Computed values

At the LAK on r2SCAN geometries level, 3C-SiC (F-43m) at a substitutional Se doping level of 7.6×10²⁰/cm³ (1.56% of C sites) (neutral dopants arranged periodically, fixed undoped r2SCAN cell, without spin-orbit interaction) (remark: not checked against measurements) shows a M_rms·V_cell for dopant scattering of electrons (q = 1.44 Å⁻¹, states 0.00 eV from Ec) of 220 eV Å³. According to HSE06 on r2SCAN geometries, P-4m2 GaAlAs2 doped with 1.4×10²¹ cm⁻³ Si (12.5% of the Ga sites) (non-SOC calculation, ordered alloy host at its undoped r2SCAN lattice constants, periodic neutral impurity array) (remark: not checked against measurements) has a M_rms·V_cell for dopant scattering of electrons (q = 1.11 Å⁻¹, states 0.00 eV from Ec) of 86 eV Å³. According to DFT-r2SCAN, In2O3 (Ia-3) with Ge on 1.56% of the In sites (4.8×10²⁰ cm⁻³) (periodic array of neutral dopants, site beside 6 O, at the undoped r2SCAN lattice, site symmetry -3, no spin-orbit coupling) (remark: not checked against measurements; another form is close in energy, and other methods may prefer it) has a M_rms·V_cell for dopant scattering of electrons (q = 0.54 Å⁻¹, states 0.99 eV from Ec) of 39 eV Å³. At the TASK on r2SCAN geometries level, wurtzite CdS (P63mc) with Al on 2.78% of the Cd sites (5.5×10²⁰ cm⁻³) (periodic array of neutral dopants, at the undoped r2SCAN+rVV10 lattice, no spin-orbit coupling) (remark: not checked against measurements) shows a M_rms·V_cell for dopant scattering of electrons (q = 0.47 Å⁻¹, states 0.85 eV from Ec) of 56 eV Å³.